Simulation summary

LaAgVO4 (P4/nmm)
functional: PBE+U
largest spin moment on one atom: 1.000 μB

Cd2ZnS3 (I-4m2), +3% biaxial strain in the (001) plane
functional: DFT-PBE
strain normal to the (001) plane: -4.012 %

GaAl (R-3m)
functional: PET-OMAD-S (machine-learned potential)
volume: 16.7 Å³/atom

barium calcium zirconium oxide Ba7CaZr8O24 (Pm-3m)
functional: DFT-PBEsol
remark: doubtful: it includes the strain energy of another functional's geometry
formation energy: -3.37 eV/atom